We ran r2SCAN+rVV10 on monoclinic AgSbSn₂Te₄ (P2/m, #10) and found that its permittivity at 633 nm (ε1) is -12 and its permittivity at 633 nm (ε2) is 26.
When orthorhombic Au₂PPd₈ (Immm, #71) is calculated with r²SCAN, the permittivity at 633 nm (ε1) is -9.4 and the permittivity at 633 nm (ε2) is 19.
When monoclinic Mo₂Ta₂W₃ (C2/m, #12) is calculated with r²SCAN, the permittivity at 633 nm (ε1) is -1.5 and the permittivity at 633 nm (ε2) is 25.
We ran r²SCAN on hexagonal PdSi₂Y₃Zn₃ (P6̄2m, #189) and found that its permittivity at 633 nm (ε1) is 6.6 and its permittivity at 633 nm (ε2) is 19.